Calculated properties

Formula, Case, Method, Remark, out-of-plane IR intensity per cell [km/mol]
α-cristobalite SiO2(101) surface with 4.9 single silanol groups per nm², "band of the C-C stretch of CH bonded to two C and Hf (mixed with the bend of CH bonded to two C and Hf; the higher in wavenumber of 2 such; 4 modes per cell) at the reacting site after the step O-Hf(C5H5)2Cl* + H2O → O-Hf(C5H5)2(OH)* + HCl (earlier: HfCp2Cl2 binds at O-H and loses Cl as HCl), slab model with a cell area of 1.6 nm²", r²SCAN+rVV10, not checked against measurements; the product may have lower forms, 0.7